HSE06 predicts that a substitutional C dopant neighboring an interstitial C atom in silicon (Si) (charge 0, spin 1, about D2d symmetry, nucleus: Si with 4 Si at 2.35 Å, 3.43 Å from the atom with the most spin, mean of 8 alike) (remark: the isotropic part lacks core polarization) has an isotropic HFCC of ²⁹Si of -17.9 MHz and a ²⁹Si dipolar hyperfine coupling T (A∥ = a_iso + 2T) of -2.24 MHz.